formula & system & theory & remark & energy separation from the monolayer WS$_2$ VBM up to the (+1/0) transition level [eV] & energy separation from the monolayer WS$_2$ VBM up to the (+1/-1) transition level [eV] \\
\hline
near-interface hydrogen interstitial in a-HfO$_2$/ML-WS$_2$ & depth 0.4 Å in 1L-WS$_2$ (from interface 2), 1 O neighbours at q = +1, 1 Hf neighbours at q = -1 & TASK & one site in one model; one charge is only metastable; the same calculation in HSE06 missed its lab check & 4.05 & 2.60 \\